compound; space group; system; method; remark; result
TeBr₃; Cm, #8; -; r²SCAN+D3(BJ); -; ΔHf -0.57 eV atom⁻¹
GaMn₆Ge; P4/mmm, #123; +2% biaxial strain parallel to (100); PBEsol+DMFT; -; "maximum long-time d-shell magnetic moment in the paramagnetic phase 2.987 μ_B; largest equal-time local magnetic moment of any d shell 3.301 μ_B"
CdMgC₂N₄; R3̄m, #166; -; PBEsol; -; "lowest zone-center optical phonon frequency (negative if imaginary) 38.10 cm⁻¹; ε∞ (isotropic average) 3.925; orientationally averaged refractive index in the long-wavelength limit 1.981; signed birefringence (nε − nω) 0.631"
HgAsP; C2, #5; -; LDA; doubtful; N(E) within ~0.2 eV of EF 0.307 states/eV per atom